Calculated properties

r²SCAN run on LaAgMo2O8 (space group I-4) (remark: without LO-TO splitting) finished: highest Γ-point phonon frequency = 893 cm-1